Simulation summary

HCOOH* → HCOO* + H* step on the (211) facet of Rh precovered with 1.7 hfac per nm², 1.78 nm² cell, hfac: hexafluoroacetylacetonate | rev-vdW-DF2 (remark: not checked against measurements; the layer has a lower arrangement that the search missed; the search may have missed a lower arrangement of the layer) | reaction energy (each species adsorbed separately) -0.71 eV
Si22C22O33H66 supercell representing low-k OSG (SiCOH) with one terminal methyl per Si, reaction Si-O + H2S → Si-SH + H-O of one molecule with one Si-O bond, at the bond with the lowest transition state found | rev-vdW-DF2 on r2SCAN+rVV10 geometries (remark: barely checked against measurements; the glass is a bond-switching model; probably about 0.2 eV too low, to judge by coupled cluster on molecules) | activation barrier (from the molecule's lowest state beside the bond) 1.66 eV